Calculated properties

Formula	Symmetry	Theory	Density of states within about 0.2 eV of the Fermi energy [states/eV per atom]
CuHf4C2S	P-6m2	HSE03	0.510